DFT results

Formula & Symmetry & Functional & net magnetization [μB per atom] \\
\hline
CeRhGe & Pnma & r2SCAN & 0.32 \\